DFT results

crystal  space group  method  magnetization M [μB per atom]
CaSnB2O6  R-3, no. 148  DFT (r2SCAN)  0.00
Cu3BiS4  Pmn2_1, no. 31  DFT (r2SCAN)  0.00
GaIn8Mo2  P4/mmm, no. 123  DFT (r2SCAN)  0.01
WHgSe2  P-6m2, no. 187  HSE06+D3  0.00
TiScH4  P4/mmm, no. 123  r2SCAN+rVV10  0.00
HXeF  R3m, no. 160  r2SCAN+rVV10  0.00
fcc palladium hydride  -  DFT (r2SCAN)  0.00
ScMgIr2  Fm-3m  DFT (r2SCAN)  0.00
B5CN4  Immm, no. 71  DFT (r2SCAN)  0.00
CuGeSiAs3  Cc, no. 9  hybrid DFT (HSE06)  0.00
AlB2  Cmcm  DFT (r2SCAN)  0.00
Bi7Te10I  P3m1, no. 156  rev-vdW-DF2  0.00